With DFT (PBEsol), we obtain for InFeIr2 [Fm-3m] a lattice constant a of 6.203 Å, a density of 15.45 g/cm³ and a mean distance to the nearest neighbour of 2.686 Å.